DFT results

We ran PBEsol on HSE06 geometries on N on O's site next to Ta on Hf's site in HfZrO4 (Pc) (polar orthorhombic phase, Hf and Zr in alternate (001) planes, charge -1, spin 1/2, on the O site with 2 Hf and 2 Zr at a mean 2.19 Å, about C1 symmetry, nucleus: Hf with 7 O at 2.03 to 2.29 Å, 3.82 Å from the atom with the most spin) (remark: hardly checked against measurements for such a metal; the isotropic part lacks core polarization) and found that its isotropic hyperfine coupling constant of ¹⁷⁷Hf is 0.90 MHz and its ¹⁷⁷Hf anisotropic hyperfine parameter b (A∥ = a + 2b) is 0.53 MHz.

When a Cu interstitial defect next to an In-on-Hf substitution (Cu_{i}–In_{Hf}) in m-hafnium oxide (charge -1, spin 1/2, about C1 symmetry, nucleus: Hf with 7 O at 2.04 to 2.28 Å, 4.36 Å from the atom with the most spin) is calculated with DD-PBE0 on HSE06 geometries (remark: hardly checked against measurements for such a metal; this charge is never the stable one; the orbital term is left out, and may be large; the isotropic part lacks core polarization), the isotropic hyperfine coupling constant of ¹⁷⁷Hf is 40.2 MHz and the ¹⁷⁷Hf anisotropic hyperfine parameter b (A∥ = a + 2b) is 1.18 MHz.

When a missing Si atom next to a Ti-on-Hf substitution (VSi–TiHf) in hafnium silicate (HfSiO4) (I41/amd) (charge -3, spin 1/2, about Cs symmetry, nucleus: Hf with 8 O at 1.97 to 2.40 Å, 2.12 Å from the atom with the most spin) is calculated with r2SCAN on HSE06 geometries (remark: the isotropic part lacks core polarization), the isotropic hyperfine coupling constant of ¹⁷⁷Hf is -0.32 MHz and the ¹⁷⁷Hf anisotropic hyperfine parameter b (A∥ = a + 2b) is 1.39 MHz.

When Hf on Si's site next to a vacancy of N in β-Si3N4 (P63/m) (charge 0, spin 1/2, on the N site with 3 Si at a mean 1.73 Å, about Cs symmetry, nucleus: Hf with 4 N at 2.01 to 2.74 Å, part of the defect and with the most spin) is calculated with DFT-HSE06 (remark: hardly checked against measurements for such a metal; the orbital term is left out, and may be large; the isotropic part lacks core polarization), the isotropic hyperfine coupling constant of ¹⁷⁷Hf is -5.11 MHz and the ¹⁷⁷Hf anisotropic hyperfine parameter b (A∥ = a + 2b) is 12.7 MHz.

When Hf on Al's site in wurtzite AlN (P63mc) (charge 0, spin 1/2, about Cs symmetry, nucleus: Hf with 5 N at 2.02 to 2.94 Å, part of the defect and with the most spin) is calculated with PBEsol on HSE06 geometries (remark: hardly checked against measurements for such a metal; the orbital term is left out, and may be large; the isotropic part lacks core polarization), the isotropic hyperfine coupling constant of ¹⁷⁷Hf is 113 MHz and the ¹⁷⁷Hf anisotropic hyperfine parameter b (A∥ = a + 2b) is 20.9 MHz.

When Hf on Ge's site next to a vacancy of O in α-quartz GeO2 (P3121) (charge +1, spin 1/2, about C1 symmetry, nucleus: Hf with 5 O at 1.88 to 2.40 Å, part of the defect, 4.49 Å from the atom with the most spin) is calculated with DFT-HSE06 (remark: this charge is never the stable one; the isotropic part lacks core polarization), the isotropic hyperfine coupling constant of ¹⁷⁷Hf is 0.11 MHz and the ¹⁷⁷Hf anisotropic hyperfine parameter b (A∥ = a + 2b) is 0.02 MHz.